Calculated properties

When Sc<sub>3</sub>NiAl<sub>4</sub>Si (P-6) is calculated with r²SCAN, the magnetization M is 0.00 μ_B/atom.

When ScZrPt<sub>2</sub> (Fm-3m) is calculated with r²SCAN, the magnetization M is 0.00 μ_B/atom.

When MgZn2-type BaMg<sub>2</sub> is calculated with r²SCAN, the magnetization M is 0.00 μ_B/atom.

We ran r2SCAN+U+rVV10 on MnIn<sub>2</sub>Cl<sub>4</sub> (I4/mmm) and found that its magnetization M is 0.00 μ_B/atom.

We ran r2SCAN+rVV10 on BaFe<sub>2</sub>Se<sub>4</sub> (I4/m) and found that its magnetization M is 0.00 μ_B/atom.

We ran HSE06+D3 on vanadium oxytrifluoride (VOF<sub>3</sub>) (Imm2) and found that its magnetization M is 0.00 μ_B/atom.

We ran r²SCAN on GdTiO<sub>3</sub>Cl (C2/m) (remark: the magnetic order is undecided) and found that its magnetization M is 0.00 μ_B/atom.

We ran r²SCAN on NaMgVO4 (R-3) and found that its magnetization M is 0.00 μ_B/atom.